DFT results

formula; functional; remark; result
intergranular diffusion of Re along the Σ9 (114)[11̄0] symmetric tilt boundary in bcc Mo; RPBE; the same calculation in r2SCAN missed its lab check; "substitutional rhenium energy relative to the most stable rhenium state there 0.00 eV; relative stability of the Re interstitial/interstitialcy (energy above the lowest-energy Re state there) 1.48 eV"
diffusion of rhenium in bulk iridium; RPBE; the same calculation in r2SCAN missed its lab check; substitutional rhenium energy relative to the most stable rhenium state there 0.00 eV